{"compound": "MoSi2-type Al2Os", "system": "-1% biaxial strain in the (110) plane", "method": "GGA-PBEsol", "lattice constant a [Å]": 3.148, "lattice constant c [Å]": 8.205, "density [g/cm³]": 9.975, "mean distance to the nearest neighbour [Å]": 2.579, "shortest distance from Os to its first shell of neighbours [Å]": 2.579, "longest distance from Os to its first shell of neighbours [Å]": 3.148, "experimental value": "unstrained Al2Os (MoSi2 type, I4/mmm): a = 3.162, c = 8.302 Å"}
{"compound": "wurtzite CdTe", "space_group": "P63mc", "method": "GGA-PBEsol", "lattice constant a [Å]": 4.585, "lattice constant c [Å]": 7.521, "density [g/cm³]": 5.822, "mean distance to the nearest neighbour [Å]": 2.811, "experimental value": "a = 4.57, c = 7.47 Å (hexagonal), density = 5.9 g/cm³ (wurtzite, 300 K)"}
{"compound": "In2PSb", "space_group": "P3m1, no. 156", "method": "GGA-PBEsol", "lattice constant a [Å]": 4.368, "lattice constant c [Å]": 7.220, "density [g/cm³]": 5.322, "mean distance to the nearest neighbour [Å]": 2.622}
{"compound": "rock-salt LiCl", "space_group": "Fm-3m", "system": "at 6 GPa", "method": "GGA-PBEsol", "lattice constant a [Å]": 4.867, "density [g/cm³]": 2.442, "mean distance to the nearest neighbour [Å]": 2.434, "shortest distance from Li to its first shell of neighbours [Å]": 2.434, "longest distance from Li to its first shell of neighbours [Å]": 2.434, "change in volume [%]": -11.67, "experimental value": "LiCl (rock-salt, Fm-3m) at ambient pressure: a = 5.14 Å (323 K, salt in PDMS foam, dry N2, partly dehydrated, in situ XRD), density = 2.068 g/cm³ (298 K)"}